Calculations on an O atom (bonded to 1 In and 3 Zn; 3.17 Å from the defect) at an O vacancy holding one H (charge +1; as H on metal; the missing O was bonded to 1 Ga and 2 Zn; nearest metals Ga at 1.7 Å, Zn at 1.8 Å, Zn at 2.4 Å, Zn at 3.3 Å and Zn at 3.4 Å) in InGaZnO4 (amorphous, low density, 5.53 g/cm³) with LAK on r2SCAN geometries (remark: such values missed their lab check; a learned potential made the glass) yield a quadrupole coupling C_Q of ¹⁷O of 2.72 MHz.